r²SCAN gives Co_{As} in As1 Ga1 Ni5 (P4/mmm, no. 123) (1 out of 4) a near-Fermi-level density of states (DOS, window half-width ≈ 0.4 eV) of 0.694 states/eV per atom, a degree of spin polarisation around EF of -30.71 %, a total spin magnetic moment of the cell of 4.618 μB and a largest local magnetic moment (spin contribution) of 2.171 μB.

GGA-PBEsol gives neutral C_{i} in Ni2 Si2 Ti1 (I4/mmm, no. 139) (25-atom cell, chemical potentials of the pure elements) a formation energy E_f of 1.83 eV.

GGA-PBEsol predicts that Co3 Pt1 (I4/mmm, no. 139) has a net spin moment of 1.38 Bohr magnetons per atom.

r²SCAN predicts that a slab cut parallel to the (100) plane of Ag3 Au4 Pd1 (thickness ≈ 10 Å, indexed as {110} in the underlying tetragonal cell, Cd substituted for the outermost Ag) has a calculated energy band gap of 0.00 eV.

r²SCAN predicts that Co5Pd3 (R3m) has a lattice parameter a of 2.624 Å, a c of 50.62 Å, a theoretical density of 10.13 g cm⁻³, an avg. NN distance rNN of 2.536 Å and a smallest interatomic separation of 2.449 Å.

r²SCAN predicts that Au_{Sc} in CrB-type ScSi (1 out of 14) has an energy of substitution of 2.48 eV.

GGA-PBEsol gives Ta substituting for V in Mg2VNi9 (P4/mmm) (1 in 4) (remark: doubtful: the average over energy may be far from the value at the Fermi level itself, and can even change the other way) a near-Fermi-level density of states (DOS, window half-width ≈ 0.4 eV) of 0.980 states/eV per atom and a degree of spin polarisation around EF of -28.84 %.

GGA-PBEsol gives Ga1 Gd3 O1 (Pm-3m, no. 221) a lattice parameter a of 4.700 Å, a theoretical density of 8.916 g cm⁻³, an avg. NN distance rNN of 2.545 Å and an average distance from Gd to its 2 nearest neighbors of 2.350 Å.

r2SCAN+SOC predicts that neutral V_{Rh} (11-fold site) in Al4 Rh3 (R-3m, no. 166) (28-atom host supercell) has a near-Fermi-level density of states (DOS, window half-width ≈ 0.4 eV) of 0.351 states/eV per atom.

HSE gives neutral Si_{Ga} (4-fold site) in Au4 Ga3 La2 Si1 (P-4m2, no. 115) (30-atom cell, chemical potentials of the pure elements) (remark: doubtful: it includes the strain energy of another functional's geometry) a formation energy E_f of 0.32 eV.

GGA-PBEsol gives Fe3 Mo1 Si2 (P4/mmm, no. 123) a spectral reflectance at 589 nm of 56.39 %, a n(589 nm) of 3.809, an Im(ñ) at 589 nm of 3.437, a n(193 nm) of 2.337 and an Im(ñ) at 193 nm of 2.054.

r2SCAN+D3(BJ) predicts that the (10-10) Al1 Cu3 Ti2 surface (P6_3/mmc, no. 194) (8.5 Å thick film) (remark: doubtful: it includes the strain energy of another functional's geometry) has a γ_surf of 2.40 J m⁻².